Computed values

crystal	space group	functional	result
Sc12Ni6Au	Im-3	r2SCAN	saturation magnetic polarisation J_s 0.096 T; spin polarization at the Fermi level -32 %
Y2MnRu5B2	P4/mbm	r2SCAN	saturation magnetic polarisation J_s 0.19 T; spin polarization at the Fermi level 21 %
CsCa(CO3)2	C2/c	r2SCAN	saturation magnetic polarisation J_s 0.074 T; spin polarization at the Fermi level -100 %
NiPd4Au	Pmmm	r2SCAN	saturation magnetic polarisation J_s 0.26 T; spin polarization at the Fermi level -64 %
Ni(NH3)4(NO2)2	C2/m	r²SCAN+U+rVV10	saturation magnetic polarisation J_s 0.13 T
C30H36Cl4Mn2N6	P-1	r²SCAN+rVV10	saturation magnetic polarisation J_s 0.15 T
Na2LiCrCl6	R3	r²SCAN+U	saturation magnetic polarisation J_s 0.16 T
VW2Se4S2	P3m1	r²SCAN+rVV10	saturation magnetic polarisation J_s 0.066 T; spin polarization at the Fermi level 22 %
SrRhAsF	P4/nmm	r2SCAN	saturation magnetic polarisation J_s 0.055 T; spin polarization at the Fermi level 34 %
Tl2WOF5	I4mm	r²SCAN+U+rVV10	saturation magnetic polarisation J_s 0.074 T
K4Sc3PaTe8	R-3m	r²SCAN+rVV10	saturation magnetic polarisation J_s 0.002 T; spin polarization at the Fermi level -26 %
CoNi3Cu	R3m	r2SCAN	saturation magnetic polarisation J_s 0.84 T; spin polarization at the Fermi level -67 %
SrScSb	I4/mmm	r²SCAN+rVV10	saturation magnetic polarisation J_s 0.10 T; spin polarization at the Fermi level 49 %
Zr3Ni8Al	R3m	r2SCAN	saturation magnetic polarisation J_s 0.038 T; spin polarization at the Fermi level 3 %
Sc7Zr	Pmm2	r2SCAN	saturation magnetic polarisation J_s 0.23 T; spin polarization at the Fermi level -5 %
CaScCo4	F-43m	r2SCAN	saturation magnetic polarisation J_s 0.66 T; spin polarization at the Fermi level -78 %
Rb2Zn3BeF12	R-3m	r2SCAN	saturation magnetic polarisation J_s 0.095 T; spin polarization at the Fermi level -100 %
Y8PtSb3Te4	R-3m	r²SCAN+rVV10	saturation magnetic polarisation J_s 0.044 T; spin polarization at the Fermi level -29 %
FeAgZn4	P4/mmm	r2SCAN	saturation magnetic polarisation J_s 0.38 T; spin polarization at the Fermi level -17 %
LaCo3P2	Pmmn	r2SCAN	saturation magnetic polarisation J_s 0.19 T; spin polarization at the Fermi level 21 %
Gd4U2O11	C2	r²SCAN+U	saturation magnetic polarisation J_s 0.097 T
Pb2Cu2Cl7	C2/m	r²SCAN+rVV10	saturation magnetic polarisation J_s 0.039 T
BaSrIn	I4mm	r2SCAN	saturation magnetic polarisation J_s 0.035 T; spin polarization at the Fermi level 32 %
Y2FeRu3	R-3m	r2SCAN	saturation magnetic polarisation J_s 0.23 T; spin polarization at the Fermi level -35 %
Ra3AlO5	I4/mcm	r2SCAN	saturation magnetic polarisation J_s 0.071 T; spin polarization at the Fermi level -100 %
GaUI4	C2/m	r²SCAN+rVV10	saturation magnetic polarisation J_s 0.14 T
Mg2Co12P7	P-6	r2SCAN	saturation magnetic polarisation J_s 0.20 T; spin polarization at the Fermi level 26 %
NbCo4In	F-43m	r2SCAN	saturation magnetic polarisation J_s 0.89 T; spin polarization at the Fermi level -88 %
La2Mn3IrSi4	P-4m2	r2SCAN	saturation magnetic polarisation J_s 0.23 T; spin polarization at the Fermi level 24 %
LiPtH2F8	P-1	r²SCAN+rVV10	saturation magnetic polarisation J_s 0.089 T
Y3CoGa3Sn2	P-62m	r2SCAN	saturation magnetic polarisation J_s 0.038 T; spin polarization at the Fermi level 46 %
K3Ca2UO6	C2/m	r²SCAN+U	saturation magnetic polarisation J_s 0.060 T